{"compound": "Mg3PdAl3Sn2", "space_group": "P-62m", "method": "r²SCAN", "zz component of the Mg electric-field-gradient tensor in its principal axis system [×10²¹ V/m²]": -0.87, "EFG asymmetry (Mg)": 0.17, "magnitude of the Mg quadrupole coupling constant [MHz]": 4.18, "highest Mg NQR frequency [MHz]": 1.25, "zz component of the Pd electric-field-gradient tensor in its principal axis system [×10²¹ V/m²]": 2.13, "EFG asymmetry (Pd)": 0.00}
{"compound": "Y3Ru3InGa8", "space_group": "Pm-3m", "method": "r²SCAN", "zz component of the Y electric-field-gradient tensor in its principal axis system [×10²¹ V/m²]": 8.31, "EFG asymmetry (Y)": 0.00, "zz component of the Ru electric-field-gradient tensor in its principal axis system [×10²¹ V/m²]": 3.01, "EFG asymmetry (Ru)": 0.00, "magnitude of the Ru quadrupole coupling constant [MHz]": 33.4, "highest Ru NQR frequency [MHz]": 10.0}
{"compound": "YHf4Ir5", "space_group": "P4/mmm", "method": "r²SCAN", "zz component of the Y electric-field-gradient tensor in its principal axis system [×10²¹ V/m²]": -7.46, "EFG asymmetry (Y)": 0.00}
{"compound": "YTi2Ge2", "space_group": "I4/mmm", "method": "r²SCAN", "zz component of the Ge electric-field-gradient tensor in its principal axis system [×10²¹ V/m²]": 7.77, "EFG asymmetry (Ge)": 0.00, "magnitude of the Ge quadrupole coupling constant [MHz]": 36.8, "highest Ge NQR frequency [MHz]": 6.14}
{"compound": "Na2U2ZrS6", "space_group": "C2/m", "method": "r²SCAN", "zz component of the Na electric-field-gradient tensor in its principal axis system [×10²¹ V/m²]": -0.27, "EFG asymmetry (Na)": 0.14, "magnitude of the Na quadrupole coupling constant [MHz]": 0.687, "highest Na NQR frequency [MHz]": 0.345, "zz component of the Zr electric-field-gradient tensor in its principal axis system [×10²¹ V/m²]": -2.49, "EFG asymmetry (Zr)": 0.09}
{"compound": "LaCoRuGe2", "space_group": "I-4m2", "method": "r²SCAN", "zz component of the Ge electric-field-gradient tensor in its principal axis system [×10²¹ V/m²]": 8.10, "EFG asymmetry (Ge)": 0.63, "magnitude of the Ge quadrupole coupling constant [MHz]": 38.4, "highest Ge NQR frequency [MHz]": 6.18}
{"compound": "CuGa(SO4)2", "space_group": "C2/m", "method": "r²SCAN", "zz component of the Cu electric-field-gradient tensor in its principal axis system [×10²¹ V/m²]": -7.50, "EFG asymmetry (Cu)": 0.29, "magnitude of the Cu quadrupole coupling constant [MHz]": 39.9, "highest Cu NQR frequency [MHz]": 20.2, "zz component of the Ga electric-field-gradient tensor in its principal axis system [×10²¹ V/m²]": 1.12, "EFG asymmetry (Ga)": 0.30}
{"compound": "LiI7", "space_group": "P-1", "method": "r2SCAN+rVV10", "zz component of the Li electric-field-gradient tensor in its principal axis system [×10²¹ V/m²]": 0.079, "EFG asymmetry (Li)": 0.84, "magnitude of the Li quadrupole coupling constant [MHz]": 0.076, "highest Li NQR frequency [MHz]": 0.042}
{"compound": "Ta4Co2C", "space_group": "Fd-3m", "method": "r²SCAN", "zz component of the Co electric-field-gradient tensor in its principal axis system [×10²¹ V/m²]": 1.94, "EFG asymmetry (Co)": 0.00, "magnitude of the Co quadrupole coupling constant [MHz]": 19.7, "highest Co NQR frequency [MHz]": 4.21, "zz component of the C electric-field-gradient tensor in its principal axis system [×10²¹ V/m²]": -0.09, "EFG asymmetry (C)": 0.00}
{"compound": "BaSrAu2In2", "space_group": "P-3m1", "method": "r²SCAN", "zz component of the Ba electric-field-gradient tensor in its principal axis system [×10²¹ V/m²]": -5.38, "EFG asymmetry (Ba)": 0.00, "magnitude of the Ba quadrupole coupling constant [MHz]": 30.7, "highest Ba NQR frequency [MHz]": 15.3, "zz component of the In electric-field-gradient tensor in its principal axis system [×10²¹ V/m²]": 22.8, "EFG asymmetry (In)": 0.00}
{"compound": "Y4PTe2S", "space_group": "P2/m", "method": "r2SCAN+rVV10", "zz component of the P electric-field-gradient tensor in its principal axis system [×10²¹ V/m²]": 0.23, "EFG asymmetry (P)": 0.81, "zz component of the S electric-field-gradient tensor in its principal axis system [×10²¹ V/m²]": 0.53, "EFG asymmetry (S)": 0.31, "magnitude of the S quadrupole coupling constant [MHz]": 0.889, "highest S NQR frequency [MHz]": 0.452}
{"compound": "K4Pu3TiTe8", "space_group": "R-3m", "method": "r2SCAN+rVV10", "zz component of the Ti electric-field-gradient tensor in its principal axis system [×10²¹ V/m²]": 6.67, "EFG asymmetry (Ti)": 0.04, "magnitude of the Ti quadrupole coupling constant [MHz]": 39.8, "highest Ti NQR frequency [MHz]": 8.53}